DFT results

| crystal | symmetry | system | functional | lowest optical phonon at the zone centre (negative if imaginary) [cm⁻¹] |
|---|---|---|---|---|
| rutile SnO2 | P42/mnm | +2.25% shear strain between [100] and [001] | MACE-MPA-0+D3(BJ) (machine-learned potential) | 98.96 |
| rutile TiO$_2$ | #136 | -1% equibiaxial strain in (001) | GFN1-xTB (tight binding) | -178.7 |